Computed values

HfPtS4 (C2/m), sheet, 1 layer by HSE06+D3(BJ) (remark: doubtful: it includes the strain energy of another functional's geometry) → ΔHf -1.02 eV per atom
WMoSe2Te2 (Cm), sheet, 1 layer by r²SCAN-L (remark: doubtful: it includes the strain energy of another functional's geometry) → ΔHf -0.38 eV per atom
InSnSb (P6₃mc, hexagonal) by HSE06 (remark: doubtful: it includes the strain energy of another functional's geometry) → ΔHf 0.02 eV per atom
Ca₂BiS (R3̄m, rhombohedral) by r2SCAN → ΔHf -1.62 eV per atom
Ta5VSi2 (P-4m2) by PBEsol → ΔHf -0.31 eV per atom
InAl₂N₃ (Cm, monoclinic) by PET-OMAD-S (machine-learned potential) → ΔHf -0.92 eV per atom
SnGe3 (P2/m) by MS-B86bl (remark: doubtful: it includes the strain energy of another functional's geometry) → ΔHf 0.07 eV per atom
Sn₂MnTe₄ (C2/m, monoclinic) by r2SCAN (remark: doubtful: it includes the strain energy of another functional's geometry) → ΔHf -0.25 eV per atom